Computed values

Within GGA-PBEsol, rhombohedral Sr₂LaTaO₆ (R-3, No. 148) (on the lattice of Ba2LaTaO6) is found to have a C33 of 168.2 GPa, a C44 of 46.91 GPa, a ν (Hill average) of 0.279, a longitudinal wave speed cL in a polycrystal of 5.215 km/s, a polycrystalline shear wave velocity of 2.889 km/s and a Debye temperature (elastic) of 381.3 K.
Within GGA-PBEsol, Hf6Bi2As (P-62m) is found to have a C33 of 143.7 GPa, a C44 of 61.69 GPa, a ν (Hill average) of 0.341, a longitudinal wave speed cL in a polycrystal of 3.577 km/s, a polycrystalline shear wave velocity of 1.758 km/s and a Debye temperature (elastic) of 212.2 K.
Within GGA-PBEsol, rhombohedral Na₃Ag₃As₂ (R-3m, No. 166) is found to have a C33 of 60.54 GPa, a C44 of 11.27 GPa, a median optical transition energy of 2.030 eV, a ν (Hill average) of 0.329, a longitudinal wave speed cL in a polycrystal of 3.267 km/s and a polycrystalline shear wave velocity of 1.648 km/s.
Mn2GeI6 (P-31m) was studied in r²SCAN+rVV10, where its C33 equals 23.10 GPa, its C44 equals 5.97 GPa, its largest on-site spin moment equals 4.466 Bohr magnetons and its ν (Hill average) equals 0.262.
Within r²SCAN, tetragonal K₂NiH₄ (I4/mmm, No. 139) is found to have a C33 of 35.96 GPa, a C44 of 8.41 GPa, a ν (Hill average) of 0.283, a longitudinal wave speed cL in a polycrystal of 3.902 km/s, a polycrystalline shear wave velocity of 2.146 km/s and a Debye temperature (elastic) of 276.1 K.
trigonal CaAl₂SnO₆ (P-3m1, No. 164) was studied in HSE06+D3, where its C33 equals 269.8 GPa, its C44 equals 108.1 GPa and its ν (Hill average) equals 0.331.
Within GGA-PBEsol, tetragonal CsAuBr₂I (I4/mmm, No. 139) is found to have a C33 of 34.21 GPa, a C44 of 0.87 GPa and a ν (Hill average) of 0.372.
Within GGA-PBEsol, AgPbTeF (P4/nmm) is found to have a C33 of 65.33 GPa, a C44 of 26.56 GPa, a ν (Hill average) of 0.336, a longitudinal wave speed cL in a polycrystal of 3.176 km/s, a polycrystalline shear wave velocity of 1.578 km/s and a Debye temperature (elastic) of 188.8 K.
Within HSE, tetragonal MgLa₂Zn₃Al₄ (P-4m2, No. 115) is found to have a C33 of 107.6 GPa, a C44 of 61.93 GPa, a ν (Hill average) of 0.212, a longitudinal wave speed cL in a polycrystal of 5.254 km/s, a polycrystalline shear wave velocity of 3.176 km/s and a Debye temperature (elastic) of 378.7 K.
Within GGA-PBEsol, hexagonal Ti₆PdSe₂ (P-62m, No. 189) (on the lattice of Zr6PdSe2) is found to have a C33 of 90.58 GPa, a C44 of 30.50 GPa, a ν (Hill average) of 0.224, a longitudinal wave speed cL in a polycrystal of 4.112 km/s, a polycrystalline shear wave velocity of 2.454 km/s and a Debye temperature (elastic) of 300.5 K.
tetragonal HfVSb (I4/mmm, No. 139) was studied in GGA-PBEsol, where its C33 equals 260.1 GPa, its C44 equals 29.75 GPa, its ν (Hill average) equals 0.351, its longitudinal wave speed cL in a polycrystal equals 4.348 km/s, its polycrystalline shear wave velocity equals 2.083 km/s and its Debye temperature (elastic) equals 262.7 K.
Ir8Ni (I4/mmm) was studied in GGA-PBEsol, where its C33 equals 594.7 GPa, its C44 equals 243.4 GPa, its ν (Hill average) equals 0.260, its longitudinal wave speed cL in a polycrystal equals 5.487 km/s, its polycrystalline shear wave velocity equals 3.127 km/s and its Debye temperature (elastic) equals 432.2 K.
tetragonal Pd₄Ni₄Si₃Ge (I4mm, No. 107) was studied in GGA-PBEsol, where its C33 equals 352.5 GPa, its C44 equals 75.92 GPa, its ν (Hill average) equals 0.341, its longitudinal wave speed cL in a polycrystal equals 5.779 km/s, its polycrystalline shear wave velocity equals 2.842 km/s and its Debye temperature (elastic) equals 407.9 K.
rhombohedral Mg₄PdCu₂ (R-3m, No. 166) was studied in GGA-PBEsol, where its C33 equals 98.92 GPa, its C44 equals 32.34 GPa, its ν (Hill average) equals 0.307, its longitudinal wave speed cL in a polycrystal equals 4.777 km/s, its polycrystalline shear wave velocity equals 2.520 km/s and its Debye temperature (elastic) equals 326.2 K.
Within GGA-PBEsol, rhombohedral Zn₂RhAl₃ (R-3m, No. 166) (at 10 GPa) is found to have a C33 of 292.1 GPa, a C44 of 70.24 GPa, a ν (Hill average) of 0.314, a longitudinal wave speed cL in a polycrystal of 6.196 km/s, a polycrystalline shear wave velocity of 3.225 km/s and a Debye temperature (elastic) of 443.9 K.
Within GGA-PBEsol, rhombohedral Y₅Sn₃N₈ (R-3m, No. 166) is found to have a C33 of 258.6 GPa, a C44 of 66.45 GPa, a ν (Hill average) of 0.280, a longitudinal wave speed cL in a polycrystal of 5.993 km/s, a polycrystalline shear wave velocity of 3.312 km/s and a Debye temperature (elastic) of 452.6 K.